Computed values

formula	case	functional	remark	result
Ga_i near the a-Al2O3/a-InGaZn4O7 interface	4.7 Å into the amorphous Al2O3 from interface 1, bonded to 5 O at charge +3, bonded to 1 Al + 2 O at charge +1	HSE06	one site in one model; a metastable level; not converged with the cell's size; this method missed its lab check	E(+2/+1) − EV, with EV of amorphous InGaZn4O7 2.14 eV; trap depth below the conduction band of amorphous InGaZn4O7, +2/+1 transition 0.33 eV; E(+2/+1) − EV, with EV of amorphous Al2O3 2.26 eV; trap depth below the conduction band of amorphous Al2O3, +2/+1 transition 3.18 eV
N_O near the a-HfO2/a-InGaZn4O7 interface	a-HfO2 side, 1.7 Å from interface 2, site with 3 Hf nearest neighbors	TASK	one site in one model; a metastable level in HSE06; includes a wider rearrangement of the stack; not converged with the cell's size; the same calculation in HSE06 missed its lab check	E(+5/+4) − EV, with EV of amorphous InGaZn4O7 1.53 eV